DFT results

Compound & Space group & System & Theory & Result \\
\hline
MoPt & Pmma & - & DFT-r2SCAN & lowest zone-center optical phonon frequency (negative if imaginary) 95.80 1/cm \\
orthorhombic Cu₅Ga & Cmmm & biaxially strained by +2% in the (001) plane & DFT-PBEsol & lowest zone-center optical phonon frequency (negative if imaginary) 124.3 1/cm \\
orthorhombic bismuth orthoniobate (BiNbO₄) & Cmc2₁ & - & DFT-PBEsol & lowest zone-center optical phonon frequency (negative if imaginary) -86.99 1/cm; ⟨ε_∞⟩ 6.606; long-wavelength refractive index n_∞ averaged over polarisation directions 2.570 \\
trigonal Hf₂SnS₂Se₄ & P3m1 & uniaxial [112̄0] strain of +2% & HSE06+D3(BJ) & lowest zone-center optical phonon frequency (negative if imaginary) 21.98 1/cm \\
Ta2WV & P4/mmm & - & DFT-PBEsol & lowest zone-center optical phonon frequency (negative if imaginary) 103.9 1/cm; phonon-induced electrical resistivity parallel to the basal plane at 300 K 11.98 μΩ-cm; c-axis ρ_e-ph at 300 K 11.91 μΩ-cm; electron-phonon mass enhancement parameter λ 0.689; electron mean free path at 300 K 4.747 nm \\
D03 Cu₃Al & - & uniaxial [111] strain of +1.5% & EAM (force field) & lowest zone-center optical phonon frequency (negative if imaginary) 196.5 1/cm \\
cuprite dicopper oxide & - & - & DFT-HSE06 & lowest zone-center optical phonon frequency (negative if imaginary) 91.30 1/cm \\
trigonal Hf₆O & P3̄1m & in the Ti₆O lattice & DFT-PBEsol & lowest zone-center optical phonon frequency (negative if imaginary) 88.28 1/cm \\